DFT results

* Lu2Ni12As7 (P-6): r2SCAN meta-GGA Lu 5d orbital occupancy per atom 2.5, Lu 4f orbital occupancy per atom 14, barycentre of the filled part of the Lu 4f band referenced to the Fermi energy -5.27 eV, Ni 3d orbital occupancy per atom 8.9, barycentre of the filled part of the Ni 3d band referenced to the Fermi energy -2.17 eV, As 4s orbital occupancy per atom 1.6